Simulation summary

crystal & system & method & remark & harmonic normal-mode frequency [1/cm] \\
\hline
α-cristobalite SiO2(101) with 4.9 single silanols per nm² & band of the bend of OH bonded to Hf (the lower in wavenumber of 2 such; one mode per cell) at the reacting site after the step O-Hf(C5H5)(OH)2* + H2O → O-Hf(OH)3* + CpH (earlier: HfCp(NMe2)3 binds at O-H and loses NMe2 as HNMe2, then H2O replaces the grafted group's NMe2 with OH, releasing HNMe2 (twice)), 1.6 nm² cell & PBEsol & such values missed their lab check in r2SCAN+rVV10; the product may have lower forms & 538 \\